Computed values

Compound	Space group	Case	Method	Result
BCo6Hf2	#123	V_B[0], 36-atom cell	PBEsol+DMFT	largest lasting magnetic moment of any d shell in the paramagnetic regime 0.651 μ_B; largest instantaneous d-shell magnetic moment 1.532 μ_B
Ti6CrGa5	Immm	(001) surface, 6.0 Å film	PBEsol+DMFT	largest lasting magnetic moment of any d shell in the paramagnetic regime 1.314 μ_B; largest instantaneous d-shell magnetic moment 2.428 μ_B; quasiparticle mass renormalization 1.470
Al2CoFe	#123	Hg_Al, under +2.25% of biaxial strain in the (001) plane, 12.5% Hg	PBEsol+DMFT	largest lasting magnetic moment of any d shell in the paramagnetic regime 0.680 μ_B; largest instantaneous d-shell magnetic moment 1.772 μ_B
PdAuSn	I4mm	(110) surface, 7.5 Å film	PBEsol+DMFT	largest lasting magnetic moment of any d shell in the paramagnetic regime 0.010 μ_B; largest instantaneous d-shell magnetic moment 0.649 μ_B; quasiparticle mass renormalization 1.010